Simulation summary

LDA gives trigonal Te (P3121, no. 152) (+2.4% uniaxial strain along [1-100]) an E_strained − E_unstrained of 1.834 meV atom⁻¹ and a uniaxial stress (+ tensile, − compressive) of 0.745 GPa.

PBEsol gives Pt3Cd4 (C2/m) (-1.5% biaxial strain in the (001) plane) (remark: doubtful: it includes the strain energy of another functional's geometry) an E_strained − E_unstrained of -4.266 meV atom⁻¹.

LDA gives monoclinic NbW2MoSi8 (P2/m, no. 10) (+2.25% biaxial strain in the (010) plane, other dimensions held) (remark: doubtful) an E_strained − E_unstrained of 21.30 meV atom⁻¹.

PET-OMat-S (machine-learned potential) gives tetragonal InH2F (P4/mmm, no. 123) (-1.5% uniaxial strain along [001]) an E_strained − E_unstrained of 2.409 meV atom⁻¹ and a uniaxial stress (+ tensile, − compressive) of -3.411 GPa.